Computed values

r²SCAN molecular dynamics predicts that the recoil ejection of SiCl from the surface of α-cristobalite SiO2(101) with 4.9 single silanols per nm², then modified (added HCl: 0.6 per nm²) (kick along the outward normal to the group SiCl as a whole, which has 3 Si-O bonds to the surface and whose Si lies 3.51 Å below the highest atom, 1.63 nm² cell at 0 K, one trajectory after a recoil of 41.5 eV) has a maximum displacement magnitude among slab atoms when the SiCl has just cleared the surface of 1.57 Å. LAK + Landauer transport gives Ta in fcc Ir (at the Σ3 (112)[11̄0] STGB) (substitutional at Ir site, 1.38 solute atoms/nm²) (remark: the same calculation in r2SCAN missed its lab check on pure metals' clean boundaries; the solute hardly binds there; the solute's site lies off the boundary plane; may not be converged) a ΔRA relative to the clean boundary of 0.071 fΩ m², a resistance–area product (RA) of 0.674 fΩ m², a ⟨R⟩, average electron reflection probability of 57.0 % and a Landauer conductance per unit area of 0.8445 ×10¹⁵ S/m². r2SCAN predicts that a H–Fe defect pair (Hᵢ–Fe_{Ga}) in monoclinic Ga₂O₃ (at the Ga site with 6 O neighbors (average distance 2.00 Å), spin moment 5 μB in the +1 charge state and 4 μB in the 0 charge state, with the +1 charge state in a metastable structure) has a total mass-weighted distortion ΔQ (+1/0) of 1.78 amu^½ Å and a largest single-atom relaxation between charge states +1 and 0 of 0.43 Å. DD-PBE0 gives a substitutional fluorine impurity (F_O) in an amorphous oxide of Ga and Zn in the atomic ratio 2:1 (in place of an O atom that had two Ga neighbors at 1.84 and 1.88 Å and one Zn neighbor at 1.96 Å) (remark: a learned potential made the glass; not checked against measurements; one site in one model; includes a lasting rearrangement of the glass) a Fermi level, counted upwards from the conduction band minimum, at which the ion takes two electrons and parts into a neutral O vacancy and a distant ion (charge +1) of -0.23 eV. r²SCAN ΔSCF on r²SCAN+rVV10 geometries predicts that an O atom (bonded to C and Si, and to Ta of the surface) of intact adsorbed SiMe3(OMe) on clean c-TaN(100) with a distorted structure (adsorbate coverage of 0.65 per nm²) (remark: not checked against measurements; the thin slab distorts; the surface is metastable, as it has a lower form; the slab is probably too thin, so it may be 0.4 eV off; at best metastable, as a reacted form is lower) has an initial-state part of the O 1s shift (relative to O bonded to C and Si in gaseous SiMe3(OMe), after adding the adsorbate-free surface's work function) of 2.24 eV. HSE06 gives P on Si's site in ZrSiO4 (I41/amd) (charge 0, spin 1/2, about Cs symmetry, nucleus: P with 4 O at 1.52 to 1.55 Å, part of the defect, 3.69 Å from the atom with the most spin) (remark: this charge is never the stable one; the isotropic part lacks core polarization) an eigenvalue of A(³¹P) closest to zero of -0.01 MHz, an intermediate-magnitude principal value of the ³¹P hyperfine tensor of -1.52 MHz and a largest-magnitude principal value of the ³¹P hyperfine tensor of 7.56 MHz. PBEsol ΔSCF on r²SCAN+rVV10 geometries gives a surface Pt atom (bonded to 9 Pt, and to O of the adsorbate; level with the adsorbate-free surface's top heavy atom) beside intact adsorbed acetylacetone (enol) on bare Pt(111) (coverage 0.94 per nm²) (remark: its lab check passed, but had no case like this) a Pt 4f7/2 binding energy (referenced to the Fermi level, calibrated to one measured line) of 71.23 eV and a Pt 4f7/2 binding energy shift relative to the substrate peak of 0.17 eV. PBE0-D3(BJ)//ωB97X-D3(BJ) gives gaseous CoCp(CO)(thf)⁺ (doublet, cation of: carbonyl(cyclopentadienyl)(tetrahydrofuran)cobalt) a quartet-state electronic energy with respect to the doublet state of 0.40 eV. rev-vdW-DF2 gives an ordered monolayer of the carboxylic acid C7H5F9O2 (R-COOH → RCOO* + ½ H2, R = 1H,1H,2H,2H-perfluorohexyl) on bare Au(111) (3.43 molecules per nm², 1 per cell) (remark: not checked against measurements; without the herringbone reconstruction) a ΔE_rxn per molecule (vs uncoated surface + gas, negative if favourable) of -0.13 eV, a grafting energy per unit area from the vapour onto the ungrafted surface (negative = favourable) of -0.5 eV/nm² and a work function of the surface without the monolayer of 5.47 eV. HISS gives Si dangling bond with two N and one O back bonds near the Si(001)/Si₂N₂O interface (3.4 Å into the amorphous Si2N2O from interface 2, total charge 0, reaction: Si• + HF → Si-F + H) (remark: one path at one site in one model; the released atom ends up bonded, not free; an end point may not be fully relaxed; more than one step, with one saddle converged; not checked against measurements) a backward barrier of 2.56 eV. r²SCAN (VASP) gives Sb substituting for B at the (111) coherent twin boundary in cubic BAs (F4̄3m) (ortho-twin, in the 0 charge state) (remark: not checked against measurements) a segregation energy at the site closest to the fault plane (negative = bound) of -0.009 eV, a segregation energy at the lowest-energy site near the fault (negative = bound) of -0.389 eV and a change in the fault energy per 1% of sites (of the B sites, estimated for a dilute random solution) of -1.3 mJ/m². DD-r²SCAN gives a La–Al defect pair (La_{Zr}–Al_{Zr}) in monoclinic ZrO₂ (lowest-energy configuration for each charge state) (remark: not checked against measurements) a relaxation volume in charge state -2 with the Fermi level at the valence band maximum of 10.8 Å^3, a relaxation volume in charge state -2 with the Fermi level at the conduction band minimum of 10.2 Å^3, a slope of defect formation energy vs. (001) biaxial tensile strain, charge state -2, Fermi level at VBM of -104 meV/% and a linear coefficient of E_f(ε) for uniaxial stress in the [100] direction, ε > 0 in tension, charge state -2, ε_F at the VBM of -140 meV/%. B2GP-PLYP-D3(BJ)//ωB97X-D3(BJ) gives the gas-phase dissociative electron attachment e⁻ + LaPhCl2 → LaPhCl⁻ (rearranged) + Cl (remark: not checked against measurements) a 0 K thermochemical threshold energy of 4.32 eV. r2SCAN gives a substitutional fluorine impurity (F_O) in an amorphous oxide of Ga and Zn in the atomic ratio 1:5 (site average) (remark: a learned potential made the glass; not checked against measurements; some of its traps are shallow in r2SCAN, and may ionise in a larger cell) a (+/−) defect level below the bottom of the conduction band of -0.65 eV. HSE06 on r²SCAN geometries gives a Ga atom (neighbours O at 1.89, 1.92, 1.97, 1.99 and 2.25 Å; nearest metal Ga at 2.76 Å; 1.4 Å from the defect) at an O vacancy with one H 3.3 Å away (charge 0; as H on metal; the missing O was bonded to 3 Ga; the metals nearest to the vacant site are Ga at 1.4 Å, Ga at 1.8 Å, Ga at 2.2 Å, Ga at 3.2 Å and Ga at 3.6 Å) in amorphous indium-gallium oxide (1:5 In:Ga) (remark: a learned potential made the glass; this form is never the stable one in HSE06) an atomic s spin population ρ_s in the PAW sphere of 0.023 electrons, an on-site p spin magnetisation within the PAW radius of 0.037 electrons and a local d spin magnetization in the PAW sphere of 0.018 electrons. r2SCAN gives an O atom (neighbours Ga at 1.85 Å (which has 4 O), Zn at 1.87 Å (3 O), Zn at 1.95 Å (4 O); 3.61 Å from the defect) at an O vacancy holding one H (charge 0; as H on metal; the missing O was bonded to 2 Ga and 2 Zn; nearest metals Ga at 1.7 Å, Ga at 1.9 Å, Zn at 2.2 Å, Zn at 2.4 Å and Zn at 3.5 Å) in amorphous gallium-zinc oxide (1:1 Ga:Zn) (remark: not checked against measurements; a learned potential made the glass; this form is never the stable one in HSE06) a contact hyperfine parameter for O-17 of -61.2 MHz, a ¹⁷O HFC tensor principal value of least magnitude of -50.0 MHz, a principal ¹⁷O hyperfine coupling constant of intermediate magnitude of -50.1 MHz and a principal ¹⁷O hyperfine coupling constant of largest magnitude of -83.5 MHz. r²SCAN+rVV10 gives a 3-atom Sb cluster on bare Si(100), with buckled dimers (p(2×2)) (lowest flat-lying form) a shortest Sb-Sb distance in the cluster of 2.83 Å, a d_min to surface Si of 2.57 Å, a net spin magnetisation of the cluster by Hirshfeld partitioning of 0.8 μB and a cluster–substrate binding energy excluding the relaxation of the detached cluster (positive = bound) of 6.29 eV. LAK on r²SCAN geometries gives cerium-doped R3m InGaZnO₄ with a dopant concentration of 1.4×10²¹ cm⁻³ (11.1% of the zinc sites) (layered Ga/Zn ordering, periodically repeated neutral impurities, r2SCAN lattice of the pure host crystal, spin-orbit coupling not included) (remark: the same calculation in HSE06 missed its lab check) an optical m* for n-type carriers of 0.479 m_0 and a bare plasma frequency ω_p of 1.98 eV. PBE0-D3(BJ)/SMD//B3LYP-D4 gives OH⁻ attack on a SiF₃-NHSi(CH₃)₃ cluster representing SiCN with Si–N bond rupture in aqueous medium (associative pathway, 3 additional explicit waters, etchant concentration 1 mol/L) (remark: this method missed its lab check; the change with temperature is unreliable; another path, with a much lower barrier, may be taken instead; ωB97M-V's Si-N barriers are far below those from measured etch rates) a log10 of the Eyring rate constant per bond (s⁻¹) at 80 °C and 1 M etchant of 6.0. TASK on r²SCAN geometries gives GaAs:Ca (F-43m, [Ca] = 1.4×10²¹ cm⁻³, 6.25% of the Ga sublattice) (periodic charge-neutral doping, pristine r2SCAN lattice constants, SOC not included) (remark: the same calculation in HSE06 missed its lab check) a calculated ΔE_g (undoped host, same hole density, jellium background) of 0.013 eV, an optical gap widening in a charged cell of the undoped host with as many holes and a uniform negative background of 0.648 eV, an optical effective mass of the undoped host with the same number of holes in a jellium background of 0.429 m_0 and an unscreened plasmon energy of the undoped host at matched hole density in a homogeneous neutralizing background of 2.10 eV. HSE06 ΔSCF on r²SCAN geometries predicts that an Y–Ti defect pair (Y_{Zr}–Ti_{Hf}) in ordered Hf₀.₅Zr₀.₅O₂ (Pc) (polar orthorhombic phase, Hf and Zr in alternate (001) planes, charge -1, atom: Ti with 7 O at 1.87 to 2.43 Å, part of the defect) (remark: such values missed their lab check, which had only other elements) has a ΔE_B(Ti 2p) relative to Ti_Hf (q = 0) of -0.28 eV. harmonic transition-state theory on rev-vdW-DF2 gives the reaction Ru(CH2CHCHCH2)(PhEt)* → Ru(PhEt)* + CH2CHCHCH2* on Ru(0001) (PhEt: ethylbenzene) (remark: this method missed its lab check on barriers; a bond is so stretched that an adsorbate may be little more than its pieces; DFT didn't follow the whole path) a log₁₀ of the forward rate constant k_f (s⁻¹) at 200 °C of 5.8, a log₁₀ of the forward rate constant k_f (s⁻¹) at 300 °C of 6.8 and a log₁₀ of the forward rate constant k_f (s⁻¹) at 400 °C of 7.5. r²SCAN-D4/SMD//B3LYP-D4 predicts that the aqueous-phase scission of the Si-O linkage by OH⁻ in the Si(CH₃)(OH)₂-OSiH₃ cluster representing an organosilicate low-κ dielectric (associative pathway, 6 additional explicit waters, etchant concentration 1 mol/L) (remark: this method missed its lab check) has an activation free energy at 25 °C (largest rise from the reactants or any earlier minimum) of 62.9 kJ/mol and a log10 of the Eyring rate constant per bond (s⁻¹) at 25 °C and 1 M etchant of 1.8. r²SCAN+rVV10 on rev-vdW-DF2 geometries predicts that an ordered monolayer of the thiol C7H8S (R-SH → RS* + H*, R = benzyl, H* on a surface anion) on bare α-Al2O3(0001) (5.11 molecules per nm², 2 per cell) (remark: this kind of calculation missed its lab check; such changes were mostly too negative) has a WF shift vs. uncoated substrate (flat-band vacuum-level step) of 1.09 eV.